DFT results

## Hf4Ga3 (I-43d), (321) surface
DFT (r2SCAN) results
specific surface energy: 1.94 J m⁻²